First-principles data

crystal  case  functional  remark  ¹⁷O quadrupole coupling C_Q (eQV_zz/h) [MHz]  asymmetry parameter η of the electric field gradient tensor
amorphous InGaZnO4 of low density (4.75 g/cm³)  O atom (of a hydroxyl; neighbours Ga at 1.89 Å (which has 4 O), In at 2.17 Å (5 O); H at 0.977 Å; 0.98 Å from the defect) at interstitial H (charge +1; as a hydroxyl; nearest metals Ga at 2.5 Å, Ga at 2.7 Å, In at 2.8 Å, Ga at 3.3 Å and Ga at 3.9 Å)  HSE06 on r2SCAN geometries  such values missed their lab check; a learned potential made the glass; includes a lasting rearrangement of the glass; the sign means little, as η is near 1  -5.80  0.99